Calculated properties

Task: estimate the HSE06 result for cesium strontium chloride (CsSrCl3) (space group P4/mbm).
Answer: isotropic shear modulus μ (Hill approximation) 9.97 GPa, modulus of elasticity (Hill average) 25.80 GPa, elastic tensor component C11 28.23 GPa, elastic tensor component C12 16.27 GPa, elastic tensor component C13 12.79 GPa and elastic tensor component C33 51.77 GPa

Q: What does HSE06 give for the (0001) surface of La2Pt6Zn (space group P-3m1) (18.2 Å film)?
A: The calculated Eg is 0.00 eV.

Task: estimate the GGA-PBEsol result for Ti3MoCo2Si3 (titanium molybdenum cobalt silicide) (space group Amm2).
Answer: mean density of states in a window of roughly ±0.4 eV centred on EF 0.567 states/eV per atom

Q: What does HLE17 give for a P dopant on a Se site (P_Se) (site 3 of 4) in Cd3HgSe4 (cadmium mercury selenide) (space group Pm) (with 6.25% phosphorus) (remark: doubtful)?
A: The net spin magnetization integrated over the cell is 0.234 Bohr magnetons and the maximum local spin moment is 0.053 Bohr magnetons.

Q: What does DD-RSH-CAM give for Se substituting for Te in ZrOTe (space group P4/nmm) (1 in 8)?
A: The calculated largest eigenvalue gap in the neighborhood of the Fermi level is 1.359 eV and the calculated gap between the highest occupied and lowest unoccupied levels is 1.359 eV.

Task: estimate the HSE06 result for F substituting for O in PtCoO2 (space group R-3m) (1 in 14).
Answer: mean density of states in a window of roughly ±0.4 eV centred on EF 0.194 states/eV per atom

Task: estimate the HSE06 result for a Sn dopant on a Ga site (Sn_Ga) in Mg-Pd-Ga compound MgPd2Ga (space group P63/mmc) (on 1 of 8 sublattice sites).
Answer: mean density of states in a window of roughly ±0.4 eV centred on EF 0.316 states/eV per atom

Q: What does PET-OMAD-S (machine-learned potential) give for the Hf-Ru-Pd-Ga compound HfRuPdGa (space group I-4m2)?
A: The cell volume per atom is 15.3 A^3/atom.